optB88-vdW predicts that orthorhombic PdNiZn₂ (#47) has a lowest optical-branch frequency at the BZ center (negative for an imaginary mode) of 120.7 1/cm.
LDA predicts that monoclinic Sn₂SeH₂ (#12) has a lowest optical-branch frequency at the BZ center (negative for an imaginary mode) of 37.92 1/cm.
SevenNet-0 (machine-learned potential) gives tetragonal CoNiSi₄ (#123) ((001)-plane biaxial strain: -4.5%) a lowest optical-branch frequency at the BZ center (negative for an imaginary mode) of 127.0 1/cm.
PET-MAD-S 1.6 (machine-learned potential) predicts that orthorhombic ScNbSi₂ (#31) ((010)-plane biaxial strain: +1.2%) has a lowest optical-branch frequency at the BZ center (negative for an imaginary mode) of 138.9 1/cm.
PBE gives monoclinic PtPdF₈ (#5) a lowest optical-branch frequency at the BZ center (negative for an imaginary mode) of 28.12 1/cm.
PET-OMAD-S (machine-learned potential) predicts that tetragonal AgCu₁₁Al₄ (#115) has a lowest optical-branch frequency at the BZ center (negative for an imaginary mode) of 69.75 1/cm.
LDA gives monoclinic Sr₂HfPbO₆ (#12) a lowest optical-branch frequency at the BZ center (negative for an imaginary mode) of 50.26 1/cm.
SevenNet-0 (machine-learned potential) gives GeSi4C5 (R3m) a lowest optical-branch frequency at the BZ center (negative for an imaginary mode) of 115.8 1/cm.
SevenNet-l3i5 (machine-learned potential) gives tetragonal CuBi₂O₆ (#136) a lowest optical-branch frequency at the BZ center (negative for an imaginary mode) of 45.55 1/cm.
PET-MAD-S 1.6+D3(BJ) (machine-learned potential) predicts that rhombohedral In₄GaN₅ (#160) has a lowest optical-branch frequency at the BZ center (negative for an imaginary mode) of 52.83 1/cm.
GFN1-xTB (tight binding) predicts that wurtzite BP (#186) has a lowest optical-branch frequency at the BZ center (negative for an imaginary mode) of 191.6 1/cm.
rigid-ion Morse (force field) predicts that CoZnCr4O8 (F-43m) has a lowest optical-branch frequency at the BZ center (negative for an imaginary mode) of 161.2 1/cm.